Simulation summary

Al9Co3Y2 (No. 63) by DFT (r2SCAN) -> R(450 nm) 53 %, R(550 nm) 52 %, R(633 nm) 52 %, R(650 nm) 52 %
AgLi2KBr4 (No. 121) by r2SCAN+rVV10 shifted to the HSE06 gap -> long-wavelength index of refraction 1.68, ε∞ 2.83, n(589 nm) 1.71, long-wavelength refractive-index anisotropy 0.028, birefringence at 589 nm 0.032, Abbe number (νd) 32
Zn2Ga2O5 (R3m) by r2SCAN shifted to the HSE06 gap -> no(589 nm) 1.96, index of refraction for c-polarized light (589 nm) 1.95
LaZrAs (I4/mmm) by DFT (r2SCAN) -> magnetic moment 0.00 Bohr magnetons per atom
AgRuLa4 (No. 216) by DFT (r2SCAN) -> La 5d PDOS at EF (states/eV/La atom) 0.95, La 4f PDOS at EF (states/eV/La atom) 0.085, Ru 4d PDOS at EF (states/eV/Ru atom) 0.44, Ag 4d PDOS at EF (states/eV/Ag atom) 0.067
Co4LaGe6 (No. 121) by DFT (r2SCAN) -> Ge 4s electron count per atom (filled states) 1.4, occupied Ge 4s band centre relative to EF -9.09 eV, Ge 4p electron count per atom (filled states) 2.7, occupied Ge 4p band centre relative to EF -3.85 eV
PtRh (No. 12) by DFT (r2SCAN) -> mean Bader charge on rhodium atoms 0.17 e, mean Bader charge on platinum atoms -0.17 e
Zn10MgSc (No. 47) by DFT (r2SCAN) -> bulk resistivity times mean free path along the axis where the product is largest 20.1 ×10⁻¹⁶ Ω m²
SnScRbBr6 (No. 149) by r2SCAN+rVV10 -> Sc–Br nearest-neighbor distance 2.66 Å, Sn–Br nearest-neighbor distance 2.95 Å, Rb–Br nearest-neighbor distance 3.36 Å
SnRuLa (No. 62) by DFT (r2SCAN) -> absolute value of eQV_zz/h at the ruthenium nucleus 86.6 MHz, highest Ru NQR frequency 25.6 MHz, electric field gradient (EFG) Vzz at tin nuclei 9.87 ×10²¹ V/m², EFG asymmetry (Sn) 0.92
Sr2LuNbO6 (P21/c) by DFT (r2SCAN) -> elastic constant C46 4.6 GPa
PbFr2F4 (No. 139) by DFT (r2SCAN) -> Pb 6s electron count per atom (filled states) 1.9, normalized first moment of the occupied Pb 6s projected density of states about the VBM -5.40 eV, Pb 6p electron count per atom (filled states) 0.7, normalized first moment of the occupied Pb 6p projected density of states about the VBM -4.40 eV, F 2p electron count per atom (filled states) 5.7, normalized first moment of the occupied F 2p projected density of states about the VBM -3.23 eV